First-principles data

According to r2SCAN, Li2PdAg2 [P4/mmm] has a resistivity at 300 K of 4 μΩ cm.